Computed values

formula & symmetry & method & result \\
\hline
MnRh3S4 & P-43m & r²SCAN & closest Mn–S contact distance 2.20 Å; closest Rh–S contact distance 2.29 Å \\
Ir5 Nb2 Ti1 & Pbam & r²SCAN & closest Nb–Ir contact distance 2.68 Å; closest Ti–Ir contact distance 2.68 Å \\
2H-NaTaS$_{2}$ & - & r²SCAN & closest Ta–S contact distance 2.50 Å; closest Na–S contact distance 2.79 Å \\
Au2 Cu1 V1 & P4/mmm & r²SCAN & closest Cu–Au contact distance 2.70 Å; closest V–Au contact distance 2.80 Å \\
Rh12 Sb7 Y2 & P$\bar{3}$ & r²SCAN & closest Rh–Sb contact distance 2.55 Å; closest Y–Sb contact distance 3.24 Å \\
Bi2 Cu1 S5 Zr1 & Cmc2$_{1}$ & r2SCAN+rVV10 & closest Cu–S contact distance 2.28 Å; closest Zr–S contact distance 2.46 Å; closest Bi–S contact distance 2.66 Å \\
B4 Cr1 Mg1 & P6/mmm & r²SCAN & d$_{NN}$(B–B) 1.74 Å; closest Cr–B contact distance 2.33 Å; closest Mg–B contact distance 2.50 Å \\
Hf3PdSb7 & Pnma & r²SCAN & closest Pd–Sb contact distance 2.68 Å; closest Hf–Sb contact distance 2.96 Å \\